With PET-MAD, on structures that it relaxed and DFT didn't, we obtain for the (100) surface of HfMoAl in Amm2 (remark: on the MoAl2 side of (100), next to Mo) an energy barrier for dissociating gaseous CH4 on the surface from a machine learning force field (MLFF), with structures optimised by the same model of 0.353 eV, a dissociation barrier of adsorbed CH4 (MLIP, on MLIP-relaxed structures) of 0.74 eV, a CH4 dissociation TS energy from a machine-learning potential on structures it optimized of 0.35 eV and a co-adsorption energy of neighbouring CH4 fragments from a machine-learning interatomic potential at its own optimised geometries of -0.31 eV. With PET-MAD, on structures that it relaxed and DFT didn't, we obtain for the (210) surface of tetragonal BaTiO3 in P4mm (remark: on (210), C next to Ba and Ti, H to O and Ti) an energy barrier for dissociating gaseous CH4 on the surface from a machine learning force field (MLFF), with structures optimised by the same model of 1.08 eV, a dissociation barrier of adsorbed CH4 (MLIP, on MLIP-relaxed structures) of 1.46 eV and a CH4 dissociation TS energy from a machine-learning potential on structures it optimized of 1.08 eV. With PET-MAD, on structures that it relaxed and DFT didn't, we obtain for the (010) surface of CaLaCrMoO6 in Pc (remark: on (010), C next to Cr, H to Cr and O) an energy barrier for dissociating gaseous CH4 on the surface from a machine learning force field (MLFF), with structures optimised by the same model of 1.05 eV, a dissociation barrier of adsorbed CH4 (MLIP, on MLIP-relaxed structures) of 1.42 eV and a CH4 dissociation TS energy from a machine-learning potential on structures it optimized of 1.05 eV. With PET-MAD, on structures that it relaxed and DFT didn't, we obtain for the (100) surface of PbCeV2O8 in I-4m2 (remark: on (100), with the saddle 0.05 eV below the gas) an energy barrier for dissociating gaseous CH4 on the surface from a machine learning force field (MLFF), with structures optimised by the same model of 0.00 eV. With PET-MAD, on structures that it relaxed and DFT didn't, we obtain for the (111) surface of Zr2Zn3Al in Pmm2 (remark: on the Zn side of (111), C next to Zr, H to Zn and Zr) an energy barrier for dissociating gaseous CH4 on the surface from a machine learning force field (MLFF), with structures optimised by the same model of 0.40 eV, a dissociation barrier of adsorbed CH4 (MLIP, on MLIP-relaxed structures) of 0.84 eV, a CH4 dissociation TS energy from a machine-learning potential on structures it optimized of 0.40 eV and a co-adsorption energy of neighbouring CH4 fragments from a machine-learning interatomic potential at its own optimised geometries of -0.48 eV. With PET-MAD, on structures that it relaxed and DFT didn't, we obtain for the (301) surface of FePd8 in I4/mmm (remark: on (301), C next to Fe, H to Fe and Pd) an energy barrier for dissociating gaseous CH4 on the surface from a machine learning force field (MLFF), with structures optimised by the same model of 0.058 eV, a dissociation barrier of adsorbed CH4 (MLIP, on MLIP-relaxed structures) of 0.34 eV, a CH4 dissociation TS energy from a machine-learning potential on structures it optimized of 0.06 eV and a co-adsorption energy of neighbouring CH4 fragments from a machine-learning interatomic potential at its own optimised geometries of -0.33 eV. With PET-MAD, on structures that it relaxed and DFT didn't, we obtain for the (110) surface of B2 CoAl in Pm-3m (remark: on (110), next to Co) an energy barrier for dissociating gaseous CH4 on the surface from a machine learning force field (MLFF), with structures optimised by the same model of 0.749 eV, a dissociation barrier of adsorbed CH4 (MLIP, on MLIP-relaxed structures) of 0.80 eV and a CH4 dissociation TS energy from a machine-learning potential on structures it optimized of 0.75 eV.